Computed values

* β-Si$_{3}$N$_{4}$(0001) with 6.0 OH/nm² and 6.0 NH/nm², band of the N-H stretch of hydrogen-bonded NH bonded to two Si (2 modes per cell) at the reacting site before the step O-H* + HfCl4 → O-HfCl3* + HCl, 1.5 nm² cell: DFT (PBEsol) (remark: not checked against measurements) I$_{IR}$ per cell (E ⊥ surface) 10 km/mol